Simulation summary

cubic dimagnesium carbide (Mg2C) (Fm-3m, No. 225) was studied in HSE06 hybrid DFT, where its calculated smallest direct gap equals 2.357 eV.
tetragonal Ta4Co5 (I4/mmm, No. 139) was studied in MS-PBEl, where its density of states within about 0.2 eV of the Fermi level equals 1.088 states/eV per atom.
tetragonal ScZrRuIn (P4mm, No. 99) was studied in PBEsol+DMFT, where its calculated band gap equals 0.00 eV.
In experiments on CO2 (I, Pa-3), the bulk modulus is 6.1 GPa. CO2 (P42/mnm) was studied in HSE06+D3, where its bulk modulus equals 6 GPa.
Within DFT-LDA, C6H2Br2N2O (P212121) is found to have a mean electron mass of 4.18 electron masses.
Within optB88-vdW, tetragonal Ag5Zn4Al (P4/mmm, No. 123) is found to have a calculated band gap of 0.00 eV.
Ge5STe4 (R-3m) was studied in mBJ, where its calculated band gap equals 0.23 eV.
Within r2SCAN meta-GGA, tetragonal SrPtCuGa2 (P4/nmm, No. 129) ((001) in-plane biaxial strain of +1%) is found to have an energy relative to the unstrained cell of 0.835 meV/atom and a mean in-plane stress, positive in tension of 0.626 GPa.
Within SevenNet-l3i5 (machine-learned potential), Ba2AgLiTe2F2 (P-4m2) is found to have a volume of 25.6 Å³ per atom.
C18H8N4O2 (C2/m) (at 1 GPa) was studied in HSE06+D3 (remark: doubtful), where its mean electron mass equals 1.30 electron masses.
Within r2SCAN meta-GGA, monoclinic Ta2V2CrRh (Pm, No. 6) is found to have a density of states within about 0.4 eV of the Fermi level of 0.702 states/eV per atom.
Within HLE17, PbZn5S5Se (P3m1) (on the lattice of HgZn5S5Se) is found to have a hole mass (harmonic mean over directions) of 0.695 m_e.
pre-perovskite PTO (I4/m, No. 87) (under 10 GPa pressure) was studied in r2SCAN meta-GGA, where its change in volume equals -11.07 %.
Within optB86b-vdW, Zr2TiSn2Se10 (P3m1) (remark: doubtful: it includes the strain energy of another functional's geometry) is found to have an energy of formation of -0.90 eV per atom.
tetragonal MgMnSe2 (P-4m2, No. 115) ((001) in-plane biaxial strain of +2%) was studied in HSE06 hybrid DFT, where its hole mass (harmonic mean over directions) equals 0.465 m_e and its largest spin moment on one atom equals 4.497 μB.
Within HSE06 hybrid DFT, tetragonal LuZr4TiGe4 (P4/m, No. 83) is found to have a calculated band gap of 0.00 eV.